[PBEsol] LaBi₂O₄I (P4/mmm, No. 123): calculated Eg^dir = 1.681 eV
[PBEsol] TiV₄Mo₃ (P4/mmm, No. 123): C33 = 314.5 GPa, C44 = 5.01 GPa, Poisson's ratio (Hill) = 0.443
[PBEsol] KHI2 (I4/mcm), +3% biaxial strain in the (001) plane: static dielectric constant κ = 10.0
[HSE06] AuAg₄Sn (C2/m, No. 12): ΘD (elastic) = 206.3 K
[LDA] LaRh2Si2C (I4/mmm): mean density of states in a window of roughly ±0.2 eV centred on EF = 0.451 states/eV per atom
[r²SCAN] orthorhombic ZnSiN2 (Pna21), +0.5% biaxial strain in the (001) plane (remark: without LO-TO splitting): top zone-centre optical mode = 942 cm^-1
[rVV10] Mo4Se3 (R-3m), on the lattice of Bi4Se3 (remark: without LO-TO splitting): top zone-centre optical mode = 162 cm^-1
[PBEsol] Y₆Co₄NiPd (I4/mmm, No. 139), +2.4% uniaxial strain along [100]: mean density of states in a window of roughly ±0.4 eV centred on EF = 0.623 states/eV per atom, near-EF spin polarization = -5.17 %, highest spin magnetic moment among all atomic sites = 0.769 μB, elastic strain energy = 3.236 meV/atom, σ (uniaxial, tension positive) = 2.391 GPa
[r²SCAN+SOC] W₃C₂ (R3̄c, No. 167): mean density of states in a window of roughly ±0.2 eV centred on EF = 0.558 states/eV per atom
[HSE06+BSE] Sr₂HgO₃ (R3̄m, No. 166), on the lattice of Ba2HgO3: lowest direct exciton binding energy = 1.017 eV, energy of the lowest optically active exciton = 2.702 eV
[HSE06] MnAu5 (P-62m), at 3 GPa: magnetic moment per atom = 0.77 μB/atom
[vdW-DF-cx] Mo₂N (I4₁/amd, No. 141): calculated VBM–CBM gap = 0.00 eV; vs expt.: Mo2N (phase not stated): band gap = 0 eV (a metal, no gap)
[HISS] CdLaYAl (F-43m): C44 = 55.33 GPa, Poisson's ratio (Hill) = 0.240, polycrystalline P-wave velocity = 4.359 km s⁻¹, polycrystalline transverse sound velocity = 2.550 km s⁻¹, ΘD (elastic) = 280.0 K
[rVV10] Bi₇AsS₁₂ (Pm, No. 6) (remark: doubtful: the cell and its end members may not have kept one structure): formation energy referenced to the Pnma phases of As₂S₃ and Bi₂S₃ = 9.700 meV/atom
[PBEsol] Sc6As2PSe3 (C2/m), +2.4% uniaxial strain along [100], other dimensions held: softest optical mode frequency at q = 0 (negative if unstable) = 91.46 cm^-1
[MACE-MPA-0 (machine-learned potential)] chalcopyrite AgGaTe₂, -0.75% uniaxial strain along [110]: elastic strain energy = 0.221 meV/atom, σ (uniaxial, tension positive) = -0.297 GPa
[HSE06] PbSi₂Ge₃ (Imm2, No. 44): volume per atom = 24.2 Å3/atom
[HSE06] NiPd (R3̄m, No. 166), on the lattice of NiCu: magnetic moment per atom = 0.65 μB/atom
[r²SCAN] Pt₂CoAl₃ (P4/mmm, No. 123), +0.75% uniaxial strain along [110]: strain averaged over the two transverse directions = -0.255 %
[PBEsol] MgHg5ZnTe7 (R3m): ΔHf = -0.27 eV per atom
[HSE06] Na₂AgCl₃ (Immm, No. 71): unit cell dimension a = 4.001 Å, cell length b = 5.630 Å, c = 11.92 Å, D_calc = 3.219 g cm⁻³, ⟨dNN⟩ = 2.811 Å, d_min(Cl–first shell) = 2.809 Å
[PBEsol] ZrTiMo₂Si₂ (P4mm, No. 99) (remark: without LO-TO splitting): top zone-centre optical mode = 397 cm^-1
[PBEsol] Nb4Pt (Fmmm): softest optical mode frequency at q = 0 (negative if unstable) = 47.93 cm^-1
[LDA] Pt₂PdAl (P4/mbm, No. 127): mean density of states in a window of roughly ±0.4 eV centred on EF = 0.617 states/eV per atom